Within RPBE//rev-vdW-DF2, BBB/Rh(211) (remark: the same calculation in rev-vdW-DF2 missed its lab check; the surface itself rearranges; some starts fell apart, so it may be short-lived) is found to have a formation energy (against BH3(g) and H2(g)) of -4.41 eV.

the reaction of Si(NH₂)₂(OH)-NHSiH₃ (SiN cluster model) with liquid water to break the Si-N bond (associative reaction in pure water with 3 more waters included explicitly) was studied in ωB97M-V/C-PCM//B3LYP-D4 (remark: this method missed its lab check; the change with temperature is unreliable; ωB97M-V's Si-N barriers are far below those from measured etch rates), where its log10 of the Eyring rate per bond in s⁻¹ (80 °C, in pure water) equals 1.2 and its log10 of the Eyring rate per bond in s⁻¹ (160 °C, in pure water) equals 2.0.

Within binary-encounter-Bethe (BEB) theory on Hartree-Fock orbitals with an ωB97M-V threshold, gaseous Mo(CO)(PF3) (name: carbonyl(trifluorophosphine)molybdenum) (remark: not checked against measurements; Hartree-Fock's electronic state may differ from DFT's; a ground state's spin is unsure) is found to have an electron-impact ionization rate coefficient (Maxwellian electrons, kT = 2 eV) of 7.7e-16 m³/s, an electron-impact ionization rate coefficient (Maxwellian electrons, kT = 3 eV) of 4.3e-15 m³/s, an electron-impact ionization rate coefficient (Maxwellian electrons, kT = 5 eV) of 2.1e-14 m³/s and an electron-impact ionization rate coefficient (Maxwellian electrons, kT = 10 eV) of 9.4e-14 m³/s.

Within rev-vdW-DF2, the conversion of cyclic BBB to open-chain BBB (both adsorbed) on Ir(211) (remark: not checked against measurements) is found to have a reaction energy (each species adsorbed separately) of -0.70 eV.

Within r2SCAN+rVV10, the reaction Al-N + H2O → Al-OH + H-N of one molecule with one Al-N bond in Al₃O₃N in non-crystalline form (at a representative 1.78 Å Al–N bond, with the attacked Al coordinated by 2 O and 2 N, and the leaving N by 4 Al at 94°, 110° and 116° to that bond) (remark: a learned potential made the glass; the attacked bond doesn't fully break) is found to have a calculated gap of the cell at Γ (in the product) of 3.86 eV.

Within r2SCAN+rVV10//rev-vdW-DF2, a (110)-oriented Mo5 Si3 surface in I4/mcm, no. 140 (outer planes as cut: Mo2/Si/Mo2/Si2 at depths of 0.0/0.9/1.0/2.1 Å, axes: 9.7 × 9.7 × 4.9 Å) (remark: not checked against measurements) is found to have a work function of 4.48 eV.

oxygen vacancy in Ru(0001)/a-Al₂O₃/Ru(0001) stack (site coordinated to 2 Al and 1 Ru, 2.1 Å from the electrode's surface plane at interface 1, 10.5×10¹³ cm⁻²) was studied in r²SCAN (remark: one site in one model), where its number of Bader electrons that the electrode gains from the defect equals 1.17 and its shortest distance across the vacancy, Al-Ru equals 2.54 Å.

the dissociation step *CH₂C(CH₂)CO → *CH₂CCH₂ + *CO on the (0001) facet of Ru was studied in rev-vdW-DF2, where its C-C distance in the transition state (breaking bond) equals 1.71 Å, its magnitude of the transition state's imaginary frequency (rigid slab) equals 310 cm-1, its net Bader charge on the adsorbate in the transition state equals -0.53 e and its zero-point correction to the forward barrier equals -0.06 eV.

Sn on Hf's site next to a vacancy of O in monoclinic HfO2 in P21/c (on the O site with 3 Hf neighbours at a mean 2.08 Å, net spin 1 μB at charge +1 and 0 μB at charge 0) was studied in r²SCAN (remark: one charge is never the lowest (negative U); such values missed their lab check), where its emission width at 0 K (electron capture at charge +1) equals 0.47 eV.

Within transition-state theory on ωB97M(2)//PBE0-D3(BJ), the gas-phase reaction WH6 + NH3 → WH5(NH2) + H2 (remark: not checked against measurements; the reactants first form a complex; the barrier from the reactants' complex may be much higher) is found to have a log10 of the rate per molecule in s⁻¹ under 100 Pa of the co-reactant (200 °C) of 3.9, a log10 of the rate per molecule in s⁻¹ under 100 Pa of the co-reactant (300 °C) of 3.8 and a log10 of the rate per molecule in s⁻¹ under 100 Pa of the co-reactant (400 °C) of 3.8.

Within r2SCAN+rVV10, HfCl₄ on Cl-terminated Si(111), all top-layer Si dangling bonds capped by Cl (molecularly adsorbed at 0.87 per nm²) is found to have a net Bader charge on the adsorbate of 0.01 e and a vacuum level shift on adsorption of 0.03 eV.

Within transition-state theory on rev-vdW-DF2//r2SCAN+rVV10, the reaction [C2H6N]* + HfCl4 → Cl* + [C2H6N]HfCl3 at a full inhibitor layer of tris(dimethylamino)(methyl)silane (bound by SiMe(NMe2)3 → SiC5H15N2* + C2H6N*; 1.3 per nm²) on bare W(110) surface (1.48 nm² supercell, gas pressure 10 Pa) (remark: not checked against measurements; an unconfirmed saddle; with estimated vibrations) is found to have a log10 of the net rate per site in s⁻¹, ignoring competing reactions (150 °C) of -17.0, a log10 of the net rate per site in s⁻¹, ignoring competing reactions (250 °C) of -14.0 and a log10 of the net rate per site in s⁻¹, ignoring competing reactions (350 °C) of -12.0.

wz-AlN:Sr,Zr with 25% Sr and 25% Zr as percentages of all cation sites (0 GPa, Al₂₄Sr₁₂Zr₁₂N₄₈ quasirandom supercell, single configuration) was studied in r2SCAN+rVV10, where its mean Born effective charge of N (perpendicular to c) equals -2.89 e and its mean Born effective charge of N (along c) equals -2.97 e.

A Ga atom (bonded to 5 O; 4.00 Å from the defect) at an O vacancy (charge 0; the missing O was bonded to 2 In and 2 Zn; nearest metals Zn at 1.6 Å, Zn at 1.7 Å, In at 1.9 Å, In at 2.6 Å and Ga at 3.4 Å) in amorphous In-Ga-Zn oxide (In:Ga:Zn = 2:1:2) was studied in r²SCAN (remark: not checked against measurements; a learned potential made the glass; with the core hole its sign may differ), where its initial-state Ga 1s binding-energy shift (relative to its element's mean in the defect-free film) equals -0.10 eV and its initial-state Ga 1s binding-energy shift (relative to the same atom without the defect) equals -0.09 eV.

a V_O complex with 2 N replacing 2 neighboring O, near the a-SiO₂/a-InGaZnO₄ interface (within non-crystalline InGaZnO₄, 1.3 Å from interface no. 1) was studied in HISS (remark: one site in one model; the defect moves or rebonds away from this site; includes a wider rearrangement of the stack; an unsure charge correction; the same calculation in HSE06 missed its lab check), where its transition level above valence band of amorphous InGaZnO4 (+3/+2) equals 1.94 eV.

the gas-phase dissociation GeHMe2Cl⁻ → GeMe2Cl⁻ + H was studied in ωB97M-V//ωB97X-D3(BJ) (remark: not checked against measurements; the ion is at best metastable; a dipole-bound anion wouldn't show in this basis), where its dissociation energy at 0 K equals 1.29 eV.

Within RPBE, carbon interstitial at the 40.5° asymmetric Σ23 grain boundary (5 1̄4 3)/(5̄ 1̄3 6) in body-centered cubic molybdenum (rank 52 among 82 sites, lowest MLIP energy first, solute density 0.66 nm⁻²) (remark: not checked against measurements) is found to have a segregation energy from its most stable site in bulk Mo (negative if bound) of -0.89 eV.

Al-doped SiGe (F-43m, 3.7×10²⁰ cm⁻³, 1.56% of Ge sites substituted) (ordered alloy supercell, periodic charge-neutral doping, pristine r2SCAN lattice constants, SOC not included) was studied in r²SCAN (remark: not checked against measurements), where its energy of the conduction valley at L relative to the band edge (undoped host) equals 0.421 eV and its change on doping in the energy of the conduction valley at L relative to the band edge equals 0.002 eV.

V_C near the interface of 4H-SiC with SiO₂ on both polar c-plane faces (4H-SiC(0001̄) C face against SiO₂, interface 2, 3.1 Å into the 4H-SiC, 4 Si nearest neighbours) was studied in TASK (remark: one site in one model; shallow levels aren't counted; the carrier is trapped on other atoms nearby), where its stable charge with the Fermi level at the VBM of 4H-SiC equals 2 e and its stable charge with the Fermi level at the CBM of 4H-SiC equals -2 e.

Within HSE06 (partly with r2SCAN force constants) + T-matrix and Boltzmann transport, hydrogen at an interstitial site in periclase (MgO) (defects of charge +1, ignoring scattering from mobile carriers) (remark: the same calculation in r2SCAN missed its lab check on dopants that give free carriers; the defect's scattering is probably a little low) is found to have a lattice thermal conductivity at 300 K (1e17 defects/cm³) of 54.8 W/(m K), a lattice thermal conductivity at 300 K (1e18 defects/cm³) of 54.7 W/(m K), a lattice thermal conductivity at 300 K (1e19 defects/cm³) of 53.2 W/(m K), a lattice thermal conductivity at 300 K (1e20 defects/cm³) of 43.7 W/(m K) and a lattice thermal conductivity at 300 K (1e21 defects/cm³) of 22.1 W/(m K).

the gas-phase dissociation SiClBrI → SiClBr + I was studied in ωB97M-V//ωB97X-D3(BJ) (remark: not checked against measurements), where its bond dissociation energy at 0 K equals 1.21 eV.

O-doped wurtzite Ga₀.₇₅Sc₀.₂₅N with O on 12.5% of anion sites and charge-compensating vacancies on 4.17% of cation sites (0 GPa, Ga₃₄Sc₁₂N₄₂O₆ quasirandom supercell, single configuration) was studied in HSE06 (remark: not checked against measurements), where its static permittivity perpendicular to c (at fixed strain) equals 9.58 and its static permittivity along c (at fixed strain) equals 11.79.

gaseous Zr(OMe)4(OH2)⁺ (doublet, cation of: aquatetramethoxozirconium) was studied in ωB97X-D3(BJ), where its zero-point energy equals 5.133 eV.

the gas-phase dissociation GaBr3(SMe2)⁺ → GaBr2(SMe2)⁺ + Br was studied in ωB97M-V//ωB97X-D3(BJ) (remark: not checked against measurements), where its dissociation energy at 0 K equals 0.74 eV.

Within scalar-relativistic r2SCAN, an isolated pair of neutral La and Os atoms (lowest electronic state found, head-on collision, by centre-of-mass energy) (remark: not checked against measurements; r2SCAN's free La atom has a configuration that isn't the lowest in CCSD(T); lacks spin-orbit coupling, which matters here) is found to have a distance of closest approach (at 1 eV) of 1.726 Å, a distance of closest approach (at 3 eV) of 1.689 Å, a distance of closest approach (at 10 eV) of 1.596 Å, a distance of closest approach (at 30 eV) of 1.447 Å, a distance of closest approach (at 100 eV) of 1.229 Å and a distance of closest approach (at 300 eV) of 1.009 Å.

Within transition-state theory on r2SCAN+rVV10, bis(ethylcyclopentadienyl)ruthenium adsorbed on a full inhibitor layer of acetylacetone (enol) (bound by Hacac → C5H7O2* + ½ H2; 3.4 per nm²), less one molecule per cell, on TiN(100) (clean surface) (in-plane cell area 1.78 nm²) (remark: not checked against measurements; its electronic state is in doubt; with estimated vibrations) is found to have a log10 of the rate constant of molecular desorption in s⁻¹ (150 °C) of 12.1.

the gas-phase reaction Al(CH3)I2 → Al(CH3)I + I was studied in CCSD(T)//PBE0-D3(BJ) (remark: not checked against measurements), where its reaction enthalpy at 298 K equals 342.8 kJ/mol.

The 108 O atoms in non-crystalline In-Ga oxide of metal composition In:Ga = 1:2 (pristine structure from quench run 1) was studied in r²SCAN (remark: not checked against measurements; a learned potential made the glass), where its mean initial-state O 1s binding-energy shift (of the 21 bonded to 3 Ga, relative to the mean of all) equals 0.06 eV, its mean initial-state O 1s binding-energy shift (of the 19 bonded to 2 In and 1 Ga, relative to the mean of all) equals -0.24 eV, its mean initial-state O 1s binding-energy shift (of the 18 bonded to 2 In and 2 Ga, relative to the mean of all) equals 0.10 eV, its mean initial-state O 1s binding-energy shift (of the 4 bonded to 3 In and 1 Ga, relative to the mean of all) equals 0.18 eV, its mean initial-state O 1s binding-energy shift (of the 36 bonded to 1 In and 2 Ga, relative to the mean of all) equals 0.00 eV and its mean initial-state O 1s binding-energy shift (of the 9 bonded to 1 In and 3 Ga, relative to the mean of all) equals 0.08 eV.

antipolar orthorhombic (Pbca) Hf₀.₅Zr₀.₅O₂ doped with 18.8 cat.% Sn (0 GPa, Hf₁₃Zr₁₃Sn₆O₆₄ quasirandom supercell, single configuration) was studied in HSE06 on r2SCAN+rVV10 geometries (remark: not checked against measurements), where its calculated band gap (counting any defect levels) equals 5.10 eV.

Within RPBE on r2SCAN+rVV10 geometries, isolated In atom on substrate-free 1T-SnS₂ single layer with a cross-layer S vacancy pair on nearest-neighbour top and bottom sites (remark: not checked against measurements) is found to have a barrier to pass through the sheet from where it lands of 1.97 eV and a barrier to pass through the sheet from its deepest site of 1.91 eV.

Within GGA-PBEsol, hydrogen at the coincidence-lattice interface between Ru(0001) and the N-terminated (0001̄) face of wurtzite-structure AlN (0.76 nm² of interface per solute atom, surface cell ratio 4:3, relative rotation 30°, residual AlN strain 0.5% / 0.5%) (remark: the same calculation in r2SCAN missed its lab check; an idealized interface, with no sites tried inside the AlN; includes a transfer of charge that parted faces wouldn't have) is found to have a Rice-Wang change in the work of separation per solute atom (negative if embrittling) (solute on the AlN fracture surface) of -2.82 eV.

A Ga atom (bonded to 4 O; to 5 O without the defect; 2.61 Å from the defect) at interstitial H (charge -1; as a hydroxyl; nearest metals Ga at 2.5 Å, Ga at 2.6 Å, Ga at 2.6 Å, Ga at 2.7 Å and Ga at 2.8 Å) in non-crystalline Ga-Zn oxide of metal composition Ga:Zn = 5:1 was studied in LAK on r2SCAN geometries (remark: such values missed their lab check; a learned potential made the glass; metals trap two of the electrons, and in HSE06 such forms are almost never as stable as charge +1), where its quadrupole coupling C_Q of ⁷¹Ga equals -20.3 MHz.